First-principles data

Task: estimate the r2SCAN-D4//ωB97X-D3(BJ) result for the gas-phase ion-pair formation e⁻ + GeH2(OMe) → GeH(OMe)⁺ + H⁻ + e⁻ (remark: not checked against measurements).
Answer: thermochemical threshold energy at 0 K 9.81 eV

Task: estimate the B2GP-PLYP-D3(BJ)//ωB97X-D3(BJ) result for the gas-phase dissociative electron attachment e⁻ + SiF3(NEt2) → SiF3⁻ + NEt2 (remark: not checked against measurements).
Answer: thermochemical threshold energy at 0 K 2.19 eV

Q: What does CCSD(T)//ωB97X-D3(BJ) give for the gas-phase ion-pair formation e⁻ + InMe2 → InMe⁺ + CH3⁻ + e⁻ (remark: not checked against measurements)?
A: The thermochemical threshold energy at 0 K is 8.39 eV.

Task: estimate the r2SCAN-D4//ωB97X-D3(BJ) result for Br⁻ production by DEA to gas-phase MoCl2Br3 with MoCl2Br2 as the neutral fragment (remark: not checked against measurements).
Answer: thermochemical threshold energy at 0 K -1.89 eV